Calculated properties

* magnesium lead sulfide MgPb$_2$S$_3$ (No. 156): DFT (PBEsol) V/N 29.5 Å3/atom
* K2NiF4-type Rb$_2$MnF$_4$: HSE06 hybrid DFT (remark: not the ground state) lowest zone-center optical phonon frequency (negative if imaginary) 68.13 cm⁻¹